{"formula": "Co grain-boundary diffusion in the Σ = 11 (113)[1-10] symmetric tilt GB of FCC Cu", "xc": "r²SCAN", "remark": "this method missed its lab check", "activation enthalpy of diffusion in the [1-10] direction, including any defect formation enthalpy [eV]": 1.36, "activation enthalpy of diffusion in the [33-2] direction, including any defect formation enthalpy [eV]": 1.81, "change in diffusion activation energy from bulk to boundary (direction of lowest activation energy) [eV]": -0.62, "Qgb,min − Q_bulk + E_seg [eV]": -0.62}
{"formula": "Re diffusion along the Σ5(310)[001] symmetric tilt GB in bcc Mo", "xc": "RPBE", "remark": "the same calculation in r2SCAN missed its lab check", "activation enthalpy of diffusion in the [001] direction, including any defect formation enthalpy [eV]": 2.48, "activation enthalpy of diffusion in the [1-30] direction, including any defect formation enthalpy [eV]": 2.58, "change in diffusion activation energy from bulk to boundary (direction of lowest activation energy) [eV]": -1.57, "Qgb,min − Q_bulk + E_seg [eV]": -1.73}
{"formula": "Ta diffusion in bulk fcc Ir", "xc": "GGA-PBEsol", "remark": "the same calculation in r2SCAN missed its lab check", "sum of migration energy and any defect formation energy [eV]": 4.73}
{"formula": "Ti diffusion along the (10-13)[1-210] symmetric tilt grain boundary in hcp Ru", "xc": "r²SCAN", "remark": "this method missed its lab check", "activation enthalpy of diffusion in the [1-210] direction, including any defect formation enthalpy [eV]": 3.20, "activation enthalpy of diffusion in the [30-3-2] direction, including any defect formation enthalpy [eV]": 4.79, "change in diffusion activation energy from bulk to boundary (direction of lowest activation energy) [eV]": -1.86, "Qgb,min − Q_bulk + E_seg [eV]": -2.29}
{"formula": "diffusive transport of hydrogen in the bulk of rhodium", "xc": "rev-vdW-DF2", "remark": "the same calculation in r2SCAN missed its lab check", "sum of migration energy and any defect formation energy [eV]": 0.39}